Calculated properties

BaSrHfPbO₆ in Pmm2, lattice fixed to that of BaSrHfTiO₆ | DFT (LDA) | calculated smallest direct gap 2.690 eV